Calculated properties

Task: estimate the G0W0 with spin-orbit coupling result for trigonal Mg3Nb6O11 (space group P-3m1).
Answer: theoretical bandgap 1.18 eV

Task: estimate the r2SCAN+rVV10 result for cubic MgAgBi (space group F-43m).
Answer: theoretical bandgap 0.00 eV

Task: estimate the HSEsol result for monoclinic Cu2MgSiSeS3 (space group Cm).
Answer: theoretical bandgap 2.71 eV

Task: estimate the HSE06 result for rhombohedral LiSr3RuO6 (space group R-3c).
Answer: theoretical bandgap 2.93 eV

Q: What does r2SCAN give for cubic ScCoNiSn (space group F-43m)?
A: The theoretical bandgap is 0.00 eV.

Task: estimate the HSE06 result for orthorhombic ZnSn2O5 (space group Cmcm).
Answer: theoretical bandgap 2.74 eV

Q: What does r2SCAN give for monoclinic Sr3RhSn3 (space group C2/m)?
A: The theoretical bandgap is 0.00 eV.

Q: What does r2SCAN give for orthorhombic Y2Co3Al9 (space group Cmcm)?
A: The theoretical bandgap is 0.00 eV.

Q: What does HSE06 give for orthorhombic MgAs2 (space group Pna2_1)?
A: The theoretical bandgap is 1.78 eV.

Q: What does HSE06 give for monoclinic Ca5MnO6 (space group C2/m)?
A: The theoretical bandgap is 4.43 eV.

Task: estimate the GW (G0W0 from HSE06) result for tetragonal magnesium carbodiimide (space group I-42d).
Answer: theoretical bandgap 7.22 eV

Task: estimate the HSE06 result for rhombohedral LuGa(BO3)2 (space group R-3).
Answer: theoretical bandgap 6.88 eV